Computed values

According to PBEsol (partly with r²SCAN force constants) + T-matrix and Boltzmann transport, tantalum at the silicon position in 4H-SiC (4H polytype, quasi-cubic (k) Si site, charge +1, no free-carrier scattering, 1e20 defects/cm³, averaged over directions) (remark: the same calculation in r2SCAN missed its lab check on dopants that give free carriers; the defect's scattering is probably a little low; from a small supercell, whose images affect the defect strongly) has a lattice thermal conductivity at 300 K (free paths limited by boundaries to 20 nm) of 24.7 W/(m K), a lattice thermal conductivity at 300 K (free paths limited by boundaries to 100 nm) of 50.3 W/(m K) and a lattice thermal conductivity at 300 K (free paths limited by boundaries to 1000 nm) of 74.6 W/(m K).
At the HSE06 (partly with r²SCAN force constants) + T-matrix and Boltzmann transport level, magnesium at the silicon position in β-Si3N4 (charge -2, no free-carrier scattering, averaged over directions) (remark: the same calculation in r2SCAN missed its lab check on dopants that give free carriers; the defect's scattering is probably a little low; this method makes the pure crystal's conductivity far too high) shows a lattice thermal conductivity at 300 K (1e17 defects/cm³) of 204 W/(m K), a lattice thermal conductivity at 300 K (1e18 defects/cm³) of 201 W/(m K), a lattice thermal conductivity at 300 K (1e19 defects/cm³) of 178 W/(m K), a lattice thermal conductivity at 300 K (1e20 defects/cm³) of 106 W/(m K) and a lattice thermal conductivity at 300 K (1e21 defects/cm³) of 43.9 W/(m K).
According to PBEsol (partly with r²SCAN force constants) + T-matrix and Boltzmann transport, nitrogen at the oxygen position in β-Ga2O3 (threefold (two tetrahedral Ga neighbors) O site, neutral, 1 unpaired electron, averaged over directions) (remark: the same calculation in r2SCAN missed its lab check; leaves out scattering by the defect's spin or reorientation) has a lattice thermal conductivity at 300 K (1e17 defects/cm³) of 17.0 W/(m K), a lattice thermal conductivity at 300 K (1e18 defects/cm³) of 17.0 W/(m K), a lattice thermal conductivity at 300 K (1e19 defects/cm³) of 16.9 W/(m K), a lattice thermal conductivity at 300 K (1e20 defects/cm³) of 16.5 W/(m K) and a lattice thermal conductivity at 300 K (1e21 defects/cm³) of 14.2 W/(m K).
According to PBEsol (partly with r²SCAN force constants) + T-matrix and Boltzmann transport, arsenic at the oxygen position in B1 MgO (charge -1, no free-carrier scattering, 1e20 defects/cm³) (remark: the same calculation in r2SCAN missed its lab check on dopants that give free carriers; the defect's scattering is probably a little low) has a lattice thermal conductivity at 300 K (with only the defect's force-constant change) of 36.0 W/(m K).
At the r²SCAN + T-matrix and Boltzmann transport level, chlorine at the nitrogen position in wurtzite GaN in P63mc (charge +2, no free-carrier scattering, 1e20 defects/cm³, averaged over directions) (remark: this method missed its lab check on dopants that give free carriers) shows a lattice thermal conductivity at 300 K (with only the defect's mass change) of 227 W/(m K).
At the r²SCAN + T-matrix and Boltzmann transport level, gallium on a lattice site in c-Si (charge -1, no free-carrier scattering) (remark: this method missed its lab check on dopants that give free carriers) shows a lattice thermal conductivity at 300 K (1e17 defects/cm³) of 165 W/(m K), a lattice thermal conductivity at 300 K (1e18 defects/cm³) of 162 W/(m K), a lattice thermal conductivity at 300 K (1e19 defects/cm³) of 145 W/(m K), a lattice thermal conductivity at 300 K (1e20 defects/cm³) of 96.8 W/(m K) and a lattice thermal conductivity at 300 K (1e21 defects/cm³) of 42.1 W/(m K).
According to PBEsol (partly with r²SCAN force constants) + Boltzmann transport (3- and 4-phonon and isotope scattering), cubic AlP (remark: only informally compared with measurements) has a lattice thermal conductivity at 300 K (free paths limited by boundaries to 20 nm) of 12.0 W/(m K), a lattice thermal conductivity at 300 K (free paths limited by boundaries to 100 nm) of 28.5 W/(m K) and a lattice thermal conductivity at 300 K (free paths limited by boundaries to 1000 nm) of 57.0 W/(m K).
At the PBEsol (partly with r²SCAN force constants) + T-matrix and Boltzmann transport level, barium at the aluminum position in w-AlN (charge -1, no free-carrier scattering, averaged over directions) (remark: the same calculation in r2SCAN missed its lab check on dopants that give free carriers; the defect's scattering is probably a little low; from a small supercell, whose images affect the defect strongly) shows a lattice thermal conductivity at 300 K (1e17 defects/cm³) of 309 W/(m K), a lattice thermal conductivity at 300 K (1e18 defects/cm³) of 289 W/(m K), a lattice thermal conductivity at 300 K (1e19 defects/cm³) of 218 W/(m K), a lattice thermal conductivity at 300 K (1e20 defects/cm³) of 91.7 W/(m K) and a lattice thermal conductivity at 300 K (1e21 defects/cm³) of 22.7 W/(m K).
According to HSE06 (partly with r²SCAN force constants) + T-matrix and Boltzmann transport, carbon at the oxygen position in α-Al2O3 (charge -1, 1 unpaired electron, no free-carrier scattering, averaged over directions) (remark: the same calculation in r2SCAN missed its lab check on dopants that give free carriers; the defect's scattering is probably a little low; leaves out scattering by the defect's spin or reorientation) has a lattice thermal conductivity at 300 K (1e17 defects/cm³) of 37.3 W/(m K), a lattice thermal conductivity at 300 K (1e18 defects/cm³) of 37.3 W/(m K), a lattice thermal conductivity at 300 K (1e19 defects/cm³) of 37.0 W/(m K), a lattice thermal conductivity at 300 K (1e20 defects/cm³) of 34.8 W/(m K) and a lattice thermal conductivity at 300 K (1e21 defects/cm³) of 25.9 W/(m K).
At the PBEsol (partly with r²SCAN force constants) + T-matrix and Boltzmann transport level, oxygen at the antimony position in zinc-blende AlSb (charge -1, O relaxed off the site, no free-carrier scattering, 1e20 defects/cm³) (remark: the same calculation in r2SCAN missed its lab check on dopants that give free carriers; the defect's scattering is probably a little low) shows a lattice thermal conductivity at 300 K (with only the defect's force-constant change) of 11.3 W/(m K).
At the PBEsol (partly with r²SCAN force constants) + T-matrix and Boltzmann transport level, molybdenum at the boron position in cubic BAs (charge +1, 2 unpaired electrons, no free-carrier scattering, 1e20 defects/cm³) (remark: the same calculation in r2SCAN missed its lab check on dopants that give free carriers; leaves out scattering by the defect's spin or reorientation; from a small supercell, whose images affect the defect strongly) shows a lattice thermal conductivity at 300 K (free paths limited by boundaries to 20 nm) of 16.7 W/(m K), a lattice thermal conductivity at 300 K (free paths limited by boundaries to 100 nm) of 39.2 W/(m K) and a lattice thermal conductivity at 300 K (free paths limited by boundaries to 1000 nm) of 65.5 W/(m K).
At the HSE06 (partly with r²SCAN force constants) + T-matrix and Boltzmann transport level, tantalum at the gallium position in ZnInGaO4 in R3m (ordered model, charge +2, no free-carrier scattering, 1e20 defects/cm³, averaged over directions) (remark: the same calculation in r2SCAN missed its lab check on dopants that give free carriers; the defect's scattering is probably a little low; the real, disordered material conducts heat much less well) shows a lattice thermal conductivity at 300 K (free paths limited by boundaries to 20 nm) of 5.00 W/(m K), a lattice thermal conductivity at 300 K (free paths limited by boundaries to 100 nm) of 8.49 W/(m K) and a lattice thermal conductivity at 300 K (free paths limited by boundaries to 1000 nm) of 14.1 W/(m K).
At the PBEsol (partly with r²SCAN force constants) + T-matrix and Boltzmann transport level, a vacant As lattice site in zinc-blende AlAs (charge +1, no free-carrier scattering) (remark: the same calculation in r2SCAN missed its lab check on dopants that give free carriers; the defect's scattering is probably a little low; a lower structure may have been missed; this charge state may not be the stable one; rough, as an atom is too loosely held to be harmonic) shows a lattice thermal conductivity at 300 K (1e17 defects/cm³) of 69.3 W/(m K), a lattice thermal conductivity at 300 K (1e18 defects/cm³) of 62.8 W/(m K), a lattice thermal conductivity at 300 K (1e19 defects/cm³) of 42.2 W/(m K), a lattice thermal conductivity at 300 K (1e20 defects/cm³) of 16.0 W/(m K) and a lattice thermal conductivity at 300 K (1e21 defects/cm³) of 4.21 W/(m K).
According to PBEsol (partly with r²SCAN force constants) + T-matrix and Boltzmann transport, scandium on a lattice site in cubic diamond (C) (charge -1, no free-carrier scattering, 1e20 defects/cm³) (remark: the same calculation in r2SCAN missed its lab check on dopants that give free carriers; may not be converged in the phonon mesh; from a small supercell, whose images affect the defect strongly) has a lattice thermal conductivity at 300 K (with only the defect's mass change) of 766 W/(m K) and a lattice thermal conductivity at 300 K (with only the defect's force-constant change) of 508 W/(m K).
At the HSE06 (partly with r²SCAN force constants) + T-matrix and Boltzmann transport level, a vacancy on O's site in monoclinic ZrO2 in P21/c (threefold O site, charge +2, no free-carrier scattering, 1e20 defects/cm³, averaged over directions) (remark: the same calculation in r2SCAN missed its lab check on dopants that give free carriers; the defect's scattering is probably a little low; the host's anharmonic force constants fit less well than usual; a lower structure may have been missed; this charge state may not be the stable one) shows a lattice thermal conductivity at 300 K (free paths limited by boundaries to 20 nm) of 4.49 W/(m K), a lattice thermal conductivity at 300 K (free paths limited by boundaries to 100 nm) of 6.50 W/(m K) and a lattice thermal conductivity at 300 K (free paths limited by boundaries to 1000 nm) of 8.68 W/(m K).
At the r²SCAN + T-matrix and Boltzmann transport level, selenium at the arsenic position in ZB GaAs (charge +1, no free-carrier scattering) (remark: this method missed its lab check on dopants that give free carriers; the defect's scattering is probably a little low) shows a lattice thermal conductivity at 300 K (1e17 defects/cm³) of 42.6 W/(m K), a lattice thermal conductivity at 300 K (1e18 defects/cm³) of 42.5 W/(m K), a lattice thermal conductivity at 300 K (1e19 defects/cm³) of 42.0 W/(m K), a lattice thermal conductivity at 300 K (1e20 defects/cm³) of 38.3 W/(m K) and a lattice thermal conductivity at 300 K (1e21 defects/cm³) of 24.4 W/(m K).
At the r²SCAN + T-matrix and Boltzmann transport level, H on O's site in rutile SnO2 in P42/mnm (charge +1, no free-carrier scattering, 1e20 defects/cm³, averaged over directions) (remark: this method missed its lab check on dopants that give free carriers; the defect's scattering is probably a little low; rough, as a distortion around the defect is nearly unstable) shows a lattice thermal conductivity at 300 K (with only the defect's force-constant change) of 30.2 W/(m K).
According to HSE06 (partly with r²SCAN force constants) + T-matrix and Boltzmann transport, Nb on In's site in zinc-blende InP in F-43m (charge +2, no free-carrier scattering) (remark: the same calculation in r2SCAN missed its lab check on dopants that give free carriers; the defect's scattering is probably a little low; from a small supercell, whose images affect the defect strongly) has a lattice thermal conductivity at 300 K (1e17 defects/cm³) of 71.5 W/(m K), a lattice thermal conductivity at 300 K (1e18 defects/cm³) of 69.2 W/(m K), a lattice thermal conductivity at 300 K (1e19 defects/cm³) of 54.5 W/(m K), a lattice thermal conductivity at 300 K (1e20 defects/cm³) of 25.6 W/(m K) and a lattice thermal conductivity at 300 K (1e21 defects/cm³) of 10.5 W/(m K).
At the r²SCAN + T-matrix and Boltzmann transport level, Sb on Ga's site in zinc-blende GaP in F-43m (charge +2, no free-carrier scattering, 1e20 defects/cm³) (remark: this method missed its lab check on dopants that give free carriers; the defect's scattering is probably a little low) shows a lattice thermal conductivity at 300 K (with only the defect's force-constant change) of 82.0 W/(m K).
At the PBEsol (partly with r²SCAN force constants) + T-matrix and Boltzmann transport level, nitrogen at the oxygen position in argutite (GeO2) (charge -1, no free-carrier scattering, 1e20 defects/cm³, averaged over directions) (remark: the same calculation in r2SCAN missed its lab check on dopants that give free carriers; the defect's scattering is probably a little low) shows a lattice thermal conductivity at 300 K (free paths limited by boundaries to 20 nm) of 13.4 W/(m K), a lattice thermal conductivity at 300 K (free paths limited by boundaries to 100 nm) of 24.0 W/(m K) and a lattice thermal conductivity at 300 K (free paths limited by boundaries to 1000 nm) of 35.9 W/(m K).
At the HSE06 (partly with r²SCAN force constants) + T-matrix and Boltzmann transport level, arsenic at the nitrogen position in BN in F-43m (neutral, 1e20 defects/cm³) (remark: the same calculation in r2SCAN missed its lab check) shows a lattice thermal conductivity at 300 K (with only the defect's mass change) of 371 W/(m K) and a lattice thermal conductivity at 300 K (with only the defect's force-constant change) of 691 W/(m K).
At the r²SCAN + T-matrix and Boltzmann transport level, cobalt at the boron position in cubic BP (charge +1, 1 unpaired electron, no free-carrier scattering, 1e20 defects/cm³) (remark: this method missed its lab check on dopants that give free carriers; leaves out scattering by the defect's spin or reorientation; rough, as its spin state depends on the k-points) shows a lattice thermal conductivity at 300 K (with only the defect's mass change) of 196 W/(m K) and a lattice thermal conductivity at 300 K (with only the defect's force-constant change) of 112 W/(m K).
At the HSE06 (partly with r²SCAN force constants) + T-matrix and Boltzmann transport level, sulfur on a lattice site in diamond-cubic Ge in Fd-3m (neutral) (remark: the same calculation in r2SCAN missed its lab check; rough, as its electronic state depends on the k-points; the force constants are rough) shows a lattice thermal conductivity at 300 K (1e17 defects/cm³) of 66.4 W/(m K), a lattice thermal conductivity at 300 K (1e18 defects/cm³) of 65.3 W/(m K), a lattice thermal conductivity at 300 K (1e19 defects/cm³) of 57.6 W/(m K), a lattice thermal conductivity at 300 K (1e20 defects/cm³) of 34.5 W/(m K) and a lattice thermal conductivity at 300 K (1e21 defects/cm³) of 12.0 W/(m K).